[PBEsol] V2Ti3ZrN6 (Pmm2), (001) biaxial strain, ε = +1.6%: computed bandgap = 0.00 eV
[PBE] NbKSe3 (R3m), under 4.5 GPa pressure: volume = 25.6 A^3/atom
[PBE+D3] Ga6As2PSb3 (P31m) (remark: doubtful: it includes the strain energy of another functional's geometry): heat of formation = -0.21 eV atom⁻¹
[SevenNet-l3i5 (machine-learned potential)] SmPrO3 (P2/m): volume = 15.6 A^3/atom
[LDA] SnGeTe2 (Pmn21) (remark: doubtful: it includes the strain energy of another functional's geometry): heat of formation = -0.11 eV atom⁻¹
[PBEsol] Co3CdMg2O6 (R3) (remark: not the ground state): heat of formation = -1.30 eV atom⁻¹
[r²SCAN] SnWO5 (Pm), +2.25% biaxial strain in the (010) plane: unit-cell edge length a = 3.878 Å, cell length b = 3.756 Å, c-axis lattice parameter = 6.846 Å, ρ_calc = 6.426 g/cm3, average distance from each atom to its closest neighbor = 1.894 Å, distance from tungsten to the closest atom in its first coordination shell = 1.811 Å
[PBEsol] InOF (Fddd): computed smallest direct gap = 1.277 eV
[HSE06] CuCrO2 (C2/m): computed bandgap = 3.22 eV [experiment: CuCrO2 (R-3m): band gap 3.2 eV]
[PBE] EuAgBi (P63/mmc), +3% biaxial strain in the (0001) plane, other dimensions held: computed bandgap = 0.00 eV
[PBE+D3(BJ)] ReMoS4 (Pm), [100] axis strained by +1%, remaining dimensions unchanged: mean density of states in a window of roughly ±0.2 eV centred on EF = 0.476 states/eV per atom, E_strained − E_unstrained = 0.730 meV/atom, uniaxial tensile stress (negative in compression) = 1.549 GPa
[PBEsol+D3(BJ)] InSbAl2N4 (Pm): computed bandgap = 0.20 eV
[r²SCAN] Cr2NbHf2C5 (R3m), ↑↓↑↓ spin stacking of (10-10) planes (remark: doubtful: it includes the strain energy of another functional's geometry): total energy with respect to the ferromagnetically initialized calculation = 94.66 meV per Cr atom
[LDA] ScCuSbCl (R3m) (remark: doubtful): mean density of states in a window of roughly ±0.2 eV centred on EF = 0.381 states/eV per atom
[PBEsol] SnTiBa2O6 (Fm-3m), +2.4% (001) biaxial strain, out-of-plane dimension fixed: E_strained − E_unstrained = 16.54 meV/atom, average in-plane stress (tensile positive) = 8.186 GPa
[PET-OMat-S (machine-learned potential)] CuAgRu (P3m1) (remark: without LO-TO splitting): highest Γ-point phonon frequency = 221 1/cm
[LDA] VZrHfTe6 (P3m1) (remark: doubtful: it includes the strain energy of another functional's geometry): heat of formation = -0.65 eV atom⁻¹
[PBE] SnGaScMgN4 (Pm), (100) biaxial strain, ε = +3.6%: computed bandgap = 0.95 eV
[EAM (force field)] FeCoPtNi (Pmmm): volume = 11.7 A^3/atom
[PBE] SnHfZn2O6 (R3), (11-20) biaxial strain, ε = +1.6% (remark: doubtful): hole effective mass mh* harmonically averaged over directions = 4.211 m_0
[PBE] ordered Ge0.5Si0.5C (P-4m2), (001) biaxial strain, ε = -1.5% (remark: without LO-TO splitting): highest Γ-point phonon frequency = 786 1/cm
[PBEsol] Ti2ZrHfO8 (Cm), +2.25% shear, axes [010] and [100]: E_strained − E_unstrained = 0.728 meV/atom, shearing stress = 0.803 GPa
[r²SCAN] W8Ti2ZrHf (P3m1), (0001) biaxial strain, ε = -1.2%: volume = 17.6 A^3/atom
[rev-vdW-DF2] MoWSe2Te2 (P-6m2), (0001) biaxial strain, ε = +2.4% (remark: doubtful): E_strained − E_unstrained = 14.07 meV/atom